r²SCAN+U predicts that Na2MgMnO4 in P2/m has an atomic volume of 10.1 Å³/atom.
r²SCAN gives Ta2Ni3Si in R-3m a bare intraband plasma frequency ħω_p of 3.63 eV, an unscreened plasma energy (minimum over polarisation directions) of 3.35 eV, a lowest plasmon energy ħω_pl of 20.88 eV, a Q_LSP (−ε′/ε″) at 633 nm of 0.05, a solar absorptance of an opaque sample of 42 % and a T_vis of a 10 nm film of 23 %.
r²SCAN+rVV10 predicts that Y6Bi2As3Te in C2/m has an average Bader volume of Y of 16.4 Å3, an average Bader volume of Bi of 42.0 Å3, an average Bader volume of As of 34.9 Å3 and an average Bader volume of Te of 40.2 Å3.
r²SCAN+rVV10 predicts that Ba2InAlSe5 in Cmc21 has a Ba 5p electron count per atom (filled states) of 6.0, an occupied Ba 5p band center relative to the valence band maximum of -12.09 eV, an In 5s electron count per atom (filled states) of 1.0, an occupied In 5s band center relative to the valence band maximum of -5.40 eV, an In 5p electron count per atom (filled states) of 1.6 and an Al 3p electron count per atom (filled states) of 1.7.
r²SCAN+rVV10 gives C14H22O8P2S2 in P-1 an average C Bader charge of -0.17 e, an average H Bader charge of 0.19 e, an average P Bader charge of 3.66 e, an average O Bader charge of -1.46 e and an average S Bader charge of 1.25 e.
r²SCAN gives Cu2Si in Cmcm an absorption cross section per unit volume of a small sphere in water from 400 to 700 nm of 12 μm²/μm³ and an absorption cross section per unit volume of a small sphere in water from 700 to 1350 nm of 3.5 μm²/μm³.
r²SCAN predicts that Li2SrSnS4 in I-42m has a Sn 5s electron count per atom (filled states) of 1.1, an occupied Sn 5s band center relative to the valence band maximum of -7.98 eV, a Sn 5p electron count per atom (filled states) of 2.0, a S 3p electron count per atom (filled states) of 5.0 and an occupied S 3p band center relative to the valence band maximum of -1.69 eV.
HSE gives Ag5Cl8 in C2/m a calculated energy band gap of 0.00 eV.